Crystal & Method & Remark & N–Si distance in the transition state, breaking bond [Å] & abs(ν$_{imag}$) at the TS, rigid slab [cm-1] & Bader charge on the adsorbate in the transition state (net) [e] & ΔZPE‡ (forward) [eV] \\
\hline
SiF$_{3}$N(CH$_{3}$)$_{2}$* → N(CH$_{3}$)$_{2}$* + SiF$_{3}$* on Ni/Si-terminated NiSi(111) & rev-vdW-DF2 & - & 1.91 & 66 & -0.38 & -0.02 \\
SiIN(CH$_{3}$)$_{2}$(a) → N(CH$_{3}$)$_{2}$(a) + SiI(a) at the Si-terminated TaSi$_{2}$(10-12) surface & rev-vdW-DF2 & - & 2.78 & 99 & -0.94 & -0.05 \\
the reaction SiH3N(CH3)2* → N(CH3)2* + SiH3* on Si-terminated MnP-type RhSi(011) (axes b < a < c) & rev-vdW-DF2 & it probably has a faster way to split & 2.23 & 209 & -0.37 & -0.03 \\